We ran r2SCAN+rVV10 on rescaled rev-vdW-DF2 geometries on a layer of H adatoms on Rh(100) (10.4 hydrogen atoms per square nanometer) (remark: the same calculation in rev-vdW-DF2 missed its lab check on pure metals) and found that its average adsorption energy per H atom with respect to ½ H2(g), negative for exothermic adsorption is -0.62 eV.
We ran r2SCAN+rVV10 on rescaled rev-vdW-DF2 geometries on a layer of atomic H on the Ni/Si-terminated NiSi(010) surface (axes b < a < c, 10.4 H atoms/nm²) (remark: the same calculation in rev-vdW-DF2 missed its lab check on pure metals) and found that its average adsorption energy per H atom with respect to ½ H2(g), negative for exothermic adsorption is -0.45 eV.
We ran BEEF-vdW on rescaled rev-vdW-DF2 geometries on a layer of H adatoms on Mo(111) (15.5 hydrogen atoms per square nanometer) (remark: the same calculation in rev-vdW-DF2 missed its lab check on pure metals) and found that its average adsorption energy per H atom with respect to ½ H2(g), negative for exothermic adsorption is -0.35 eV.